Calculated properties

formula, system, functional, remark, energy of the molecule beside the bond before it reacts (relative to the free gas and the empty glass) [eV]
organosilicate glass (SiCOH) with 25% of its bridges as Si-CH2-Si (Si32C16O48H32 model), "reaction Si-C + H2O → Si-OH + H-C of one molecule with one Si-C bond, at one 1.86 Å bond picked for a low transition state, with the attacked Si bonded to 3 O and 1 C, and the leaving C to 2 H and 2 Si at angles of 110°, 110° and 112° to the bond", PBE0-D3(BJ) on r2SCAN+rVV10 geometries, not checked against measurements; the glass is a bond-switching model, -0.51
amorphous SiO2 with one OH group to six Si (modelled as Si36O75H6), "reaction Si-OH + H2 → Si-H + H2O of one molecule with one Si-OH bond, at one 1.61 Å bond picked as typical, with the attacked Si bonded to 4 O, and the leaving O to 1 H and 1 Si at an angle of 127° to the bond", rev-vdW-DF2 on r2SCAN+rVV10 geometries, not checked against measurements; the glass is a bond-switching model, -0.12
Si44N62H26 model of a-SiN:H with 20% hydrogen content, "reaction Si-H + H2S → Si-SH + H2 of one molecule with one Si-H bond, at one 1.47 Å bond picked for a low transition state, with the attacked Si bonded to 1 H and 3 N, and the leaving H to 1 Si", rev-vdW-DF2 on r2SCAN+rVV10 geometries, not checked against measurements; the glass is a bond-switching model, -0.75
amorphous-phase Si2N2O, "reaction Si-N + H2 → Si-H + H-N of one molecule with one Si-N bond, at one 1.88 Å bond picked for a low transition state and for a low product, with the attacked Si bonded to 4 N, and the leaving N to 3 Si at angles of 89° and 156° to the bond", PBE0-D3(BJ) on r2SCAN+rVV10 geometries, not checked against measurements; a learned potential made the glass, 0.43
amorphous-phase SiO2, "reaction Si-O + H2O → Si-OH + H-O of one molecule with one Si-O bond, at one 1.62 Å bond picked as typical, with the attacked Si bonded to 4 O, and the leaving O to 2 Si at an angle of 128° to the bond", r2SCAN+rVV10, not checked against measurements; a learned potential made the glass, -0.40
amorphous SiBCN network in which 8% of the atoms are hydrogen (simulation cell Si28B24N54C8H10), "reaction Si-N + NH3 → Si-NH2 + H-N of one molecule with one Si-N bond, at one 1.75 Å bond picked as typical, with the attacked Si bonded to 4 N, and the leaving N to 3 Si at angles of 99° and 125° to the bond", r2SCAN+rVV10, not checked against measurements; the glass is a bond-switching model; this glass's gap and easiest reactions may be those of defects, -0.65
organosilicate glass (SiCOH) with CH3/Si = 2/3 (Si27C18O45H54 model), "reaction Si-CH3 + HF → Si-F + CH4 of one molecule with one Si-CH3 bond, at one 1.83 Å bond picked for a low transition state, with the attacked Si bonded to 3 O and 1 C, and the leaving C to 3 H and 1 Si at angles of 109°, 110° and 113° to the bond", rev-vdW-DF2 on r2SCAN+rVV10 geometries, not checked against measurements; the glass is a bond-switching model, -0.33
"borophosphosilicate glass (Si28B6P4O75, B:P:Si = 3:2:14)", "reaction P-O + HF → P-F + H-O of one molecule with one P-O bond, at one 1.57 Å bond picked as typical, with the attacked P bonded to 4 O, and the leaving O to 1 P and 1 Si at an angle of 134° to the bond", r2SCAN+rVV10, not checked against measurements; the glass is a bond-switching model, -0.66
methylated silica glass (SiCOH) with three Si atoms per methyl group (simulation cell Si30C10O55H30), "reaction Si-O + HF → Si-F + H-O of one molecule with one Si-O bond, at one 1.63 Å bond picked for a low transition state, with the attacked Si bonded to 4 O, and the leaving O to 2 Si at an angle of 127° to the bond", PBE0-D3(BJ) on r2SCAN+rVV10 geometries, not checked against measurements; the glass is a bond-switching model, -0.50
FSG (SiOF) with 7 at.% F (modeled as Si36F8O68), "reaction Si-F + HF → Si-F + HF of one molecule with one Si-F bond, at one 1.59 Å bond picked as typical, with the attacked Si bonded to 1 F and 3 O, and the leaving F to 1 Si", r2SCAN+rVV10, not checked against measurements; the glass is a bond-switching model, -0.50
amorphous HfSiO4, "reaction Hf-O + H2 → Hf-H + H-O of one molecule with one Hf-O bond, at one 2.06 Å bond picked as typical, with the attacked Hf bonded to 6 O, and the leaving O to 3 Hf at angles of 111° and 115° to the bond", rev-vdW-DF2 on r2SCAN+rVV10 geometries, not checked against measurements; a learned potential made the glass; the search is unsure in glasses with a metal, 0.06
silicon-rich hydrogenated amorphous silicon nitride (SiN:H) with 13% H (modelled as Si52N56H16), "reaction Si-H + H2O → Si-OH + H2 of one molecule with one Si-H bond, at one 1.49 Å bond picked for a low transition state, with the attacked Si bonded to 1 H, 2 N and 1 Si, and the leaving H to 1 Si", r2SCAN+rVV10, not checked against measurements; the glass is a bond-switching model, -0.03
amorphous-phase Al2O3, "reaction Al-O + H2S → Al-SH + H-O of one molecule with one Al-O bond, at one 1.75 Å bond picked as typical, with the attacked Al bonded to 4 O, and the leaving O to 3 Al at angles of 123° and 132° to the bond", rev-vdW-DF2 on r2SCAN+rVV10 geometries, not checked against measurements; a learned potential made the glass; other bonds change too; the search is unsure in glasses with a metal, 2.24
amorphous SiOCN network in which 11% of the atoms are hydrogen (simulation cell Si40O40N18C10H14), "reaction Si-N + HCl → Si-Cl + H-N of one molecule with one Si-N bond, at one 1.74 Å bond picked as typical, with the attacked Si bonded to 3 O and 1 N, and the leaving N to 1 H and 2 Si at angles of 107° and 139° to the bond", r2SCAN on r2SCAN+rVV10 geometries, not checked against measurements; the glass is a bond-switching model, -0.24
amorphous SiCN:H dielectric whose H atomic fraction is 39% (represented by Si36N22C28H54), "reaction Si-C + HF → Si-F + H-C of one molecule with one Si-C bond, at one 1.85 Å bond picked as typical, with the attacked Si bonded to 1 H, 1 N and 2 C, and the leaving C to 1 H and 3 Si at angles of 106°, 110° and 116° to the bond", PBE0-D3(BJ) on r2SCAN+rVV10 geometries, not checked against measurements; the glass is a bond-switching model, -0.63
amorphous-phase MgSiO3, "reaction Si-O + NH3 → Si-NH2 + H-O of one molecule with one Si-O bond, at one 1.56 Å bond picked for a low transition state and for a low product, with the attacked Si bonded to 4 O, and the leaving O to 1 Si and 1 Mg at an angle of 135° to the bond", r2SCAN on r2SCAN+rVV10 geometries, not checked against measurements; a learned potential made the glass; other bonds change too; the search is unsure in glasses with a metal, -0.94
amorphous-phase Al2SiO5, "reaction Al-O + H2O → Al-OH + H-O of one molecule with one Al-O bond, at one 1.81 Å bond picked as typical, with the attacked Al bonded to 4 O, and the leaving O to 3 Al at angles of 110° and 115° to the bond", r2SCAN on r2SCAN+rVV10 geometries, not checked against measurements; a learned potential made the glass; other bonds change too; the search is unsure in glasses with a metal, -0.32
Si44O66 model of amorphous SiOₓ with x = 1.5, "reaction Si-Si + HF → Si-F + H-Si of one molecule with one Si-Si bond, at one 2.37 Å bond picked for a low product, with the attacked Si bonded to 3 O and 1 Si, and the leaving Si to 2 O and 2 Si at angles of 99°, 109° and 117° to the bond", r2SCAN on r2SCAN+rVV10 geometries, not checked against measurements; the glass is a bond-switching model, -0.18
amorphous-phase Hf2Si2O5N2, "reaction Hf-N + H2O → Hf-OH + H-N of one molecule with one Hf-N bond, at one 2.08 Å bond picked as typical, with the attacked Hf bonded to 5 O and 2 N, and the leaving N to 1 Si and 2 Hf at angles of 106° and 122° to the bond", rev-vdW-DF2 on r2SCAN+rVV10 geometries, not checked against measurements; a learned potential made the glass; other bonds change too; the search is unsure in glasses with a metal, -0.68
amorphous La2Si2O7, "reaction La-O + H2O → La-OH + H-O of one molecule with one La-O bond, at one 2.64 Å bond picked as typical, with the attacked La bonded to 8 O, and the leaving O to 1 Si and 3 La at angles of 94°, 98° and 113° to the bond", PBE0-D3(BJ) on r2SCAN+rVV10 geometries, not checked against measurements; a learned potential made the glass; other bonds change too; the search is unsure in glasses with a metal, -0.86
borosilicate glass with four B to 15 Si (modelled as Si30B8O72), "reaction B-O + NH3 → B-NH2 + H-O of one molecule with one B-O bond, at one 1.36 Å bond picked as typical, with the attacked B bonded to 3 O, and the leaving O to 1 B and 1 Si at an angle of 145° to the bond", rev-vdW-DF2 on r2SCAN+rVV10 geometries, not checked against measurements; the glass is a bond-switching model; other bonds change too, -1.00
amorphous SiC:H dielectric whose H atomic fraction is 42% (represented by Si40C44H60), "reaction Si-C + H2O → Si-OH + H-C of one molecule with one Si-C bond, at one 1.91 Å bond picked for a low product, with the attacked Si bonded to 1 H and 3 C, and the leaving C to 1 H and 3 Si at angles of 101°, 103° and 131° to the bond", PBE0-D3(BJ) on r2SCAN+rVV10 geometries, not checked against measurements; the glass is a bond-switching model, -0.15
amorphous-phase GeSe2, "reaction Se-Se + HF → Se-F + H-Se of one molecule with one Se-Se bond, at one 2.41 Å bond picked for a low transition state and for a low product, with the attacked Se bonded to 1 Ge and 1 Se, and the leaving Se to 1 Ge and 1 Se at an angle of 86° to the bond", r2SCAN on r2SCAN+rVV10 geometries, not checked against measurements; a learned potential made the glass, -0.41
amorphous SiCN:H dielectric whose H atomic fraction is 21% (represented by Si46N32C26H28), "reaction Si-N + NH3 → Si-NH2 + H-N of one molecule with one Si-N bond, at one 1.86 Å bond picked as typical, with the attacked Si bonded to 2 N and 2 C, and the leaving N to 3 Si at angles of 117° and 128° to the bond", r2SCAN+rVV10, not checked against measurements; the glass is a bond-switching model; other bonds change too; this glass's gap and easiest reactions may be those of defects; counted from a lower form of the glass, -0.58
Si40O70 model of amorphous SiOₓ with x = 1.75, "reaction Si-O + HF → Si-F + H-O of one molecule with one Si-O bond, at one 1.63 Å bond picked for a low product, with the attacked Si bonded to 4 O, and the leaving O to 2 Si at an angle of 139° to the bond", rev-vdW-DF2 on r2SCAN+rVV10 geometries, not checked against measurements; the glass is a bond-switching model, -0.40
amorphous-phase Si4O5N2, "reaction Si-N + H2O → Si-OH + H-N of one molecule with one Si-N bond, at one 1.73 Å bond picked as typical, with the attacked Si bonded to 2 O and 2 N, and the leaving N to 3 Si at angles of 131° and 131° to the bond", PBE0-D3(BJ) on r2SCAN+rVV10 geometries, not checked against measurements; a learned potential made the glass, -0.60
amorphous SrTiO3, "reaction Ti-O + H2O → Ti-OH + H-O of one molecule with one Ti-O bond, at one 1.78 Å bond picked as typical, with the attacked Ti bonded to 4 O, and the leaving O to 1 Ti and 3 Sr at angles of 99°, 108° and 133° to the bond", rev-vdW-DF2 on r2SCAN+rVV10 geometries, not checked against measurements; a learned potential made the glass; other bonds change too; the search is unsure in glasses with a metal, -0.51
amorphous-phase GeS2, "reaction Ge-S + H2O → Ge-OH + H-S of one molecule with one Ge-S bond, at one 2.22 Å bond picked as typical, with the attacked Ge bonded to 4 S, and the leaving S to 2 Ge at an angle of 100° to the bond", rev-vdW-DF2 on r2SCAN+rVV10 geometries, not checked against measurements; a learned potential made the glass, -0.20
amorphous Ta2O5, "reaction Ta-O + H2O → Ta-OH + H-O of one molecule with one Ta-O bond, at one 2.06 Å bond picked for a low transition state, with the attacked Ta bonded to 5 O, and the leaving O to 2 Ta at an angle of 139° to the bond", r2SCAN+rVV10, not checked against measurements; a learned potential made the glass; other bonds change too; the search is unsure in glasses with a metal, -0.84
organosilicate glass (SiCOH) with one methyl group to each Si (modelled as Si22C22O33H66), "reaction Si-CH3 + H2 → Si-H + CH4 of one molecule with one Si-CH3 bond, at one 1.85 Å bond picked for a low product, with the attacked Si bonded to 3 O and 1 C, and the leaving C to 3 H and 1 Si at angles of 110°, 110° and 113° to the bond", r2SCAN on r2SCAN+rVV10 geometries, not checked against measurements; the glass is a bond-switching model, 0.12
amorphous-phase Y2Si2O7, "reaction Y-O + H2O → Y-OH + H-O of one molecule with one Y-O bond, at one 2.31 Å bond picked as typical, with the attacked Y bonded to 7 O, and the leaving O to 1 Si and 2 Y at angles of 87° and 127° to the bond", r2SCAN+rVV10, not checked against measurements; a learned potential made the glass; other bonds change too; the search is unsure in glasses with a metal, -0.22
amorphous-phase Na2Si2O5, "reaction Si-O + H2O → Si-OH + H-O of one molecule with one Si-O bond, at one 1.58 Å bond picked as typical, with the attacked Si bonded to 4 O, and the leaving O to 1 Si and 3 Na at angles of 92°, 108° and 132° to the bond", rev-vdW-DF2 on r2SCAN+rVV10 geometries, not checked against measurements; a learned potential made the glass; other bonds change too; the search is unsure in glasses with a metal, 0.36